Calculated properties

We ran PBEsol on CdMg₃O₄ [P3m1, #156] and found that its reciprocal of the direction-averaged inverse hole effective mass is 1.135 mₑ.

When Ba₂TiSnO₆ [Pmm2, #25] (at 9 GPa) is calculated with PBE (remark: doubtful), the reciprocal of the direction-averaged inverse hole effective mass is 1.078 mₑ.

When MgSiAs₂O₈ [Amm2, #38] (-1% axial strain in the [010] direction) is calculated with r2SCAN (remark: doubtful), the reciprocal of the direction-averaged inverse hole effective mass is 3.098 mₑ.

When RbKH4N2 [Pm] (-0.75% uniaxial strain along [100]) is calculated with PBE+D3(BJ) (remark: doubtful), the reciprocal of the direction-averaged inverse hole effective mass is 1.500 mₑ.

When Zn4SSeTe2 [Pm] (at 1.5 GPa) is calculated with PBE+D3+SOC (remark: doubtful), the reciprocal of the direction-averaged inverse hole effective mass is 0.216 mₑ.

When Sn₂CN₄ [Aea2, #41] is calculated with PBEsol (remark: doubtful), the reciprocal of the direction-averaged inverse hole effective mass is 1.191 mₑ.

When MoSeTe [R3m, #160] is calculated with LDA (VWN), the reciprocal of the direction-averaged inverse hole effective mass is 1.062 mₑ.

We ran LDA on BaCdFeH6 [F-43m] (remark: doubtful) and found that its reciprocal of the direction-averaged inverse hole effective mass is 6.392 mₑ.

We ran RPBE+U on delafossite-type copper tantalum nitride (under biaxial strain of +1.6% in the (101̄0) plane, other dimensions fixed) and found that its reciprocal of the direction-averaged inverse hole effective mass is 0.332 mₑ.

When PbCaZr2O6 [P4/mmm] is calculated with PBE, the reciprocal of the direction-averaged inverse hole effective mass is 0.508 mₑ.

We ran r2SCAN on KScTi₂O₆ [Amm2, #38] and found that its reciprocal of the direction-averaged inverse hole effective mass is 1.605 mₑ.

When Cd₄SeTe₃ [Pmm2, #25] (under biaxial strain of -4.5% in the (100) plane, other dimensions fixed) is calculated with WC, the reciprocal of the direction-averaged inverse hole effective mass is 0.155 mₑ.

When 10H-zinc monosulfide [P6₃mc, #186] (-1.5% strain along the [112̄0] axis, no transverse cell relaxation) is calculated with PBEsol, the reciprocal of the direction-averaged inverse hole effective mass is 0.430 mₑ. As measured, unstrained ZnS (phase not stated) has a hole mass of 0.58 m_e (300 K, zincblende and wurtzite not distinguished).

When CaBaHfZrO6 [Pm] is calculated with r2SCAN (remark: doubtful), the reciprocal of the direction-averaged inverse hole effective mass is 2.118 mₑ.

We ran r2SCAN on Ge₈S₂Se₅Te [Pm, #6] (+2% axial strain in the [100] direction) and found that its reciprocal of the direction-averaged inverse hole effective mass is 0.464 mₑ.

We ran PBE on In4Ga3BN8 [Pm] and found that its reciprocal of the direction-averaged inverse hole effective mass is 0.159 mₑ.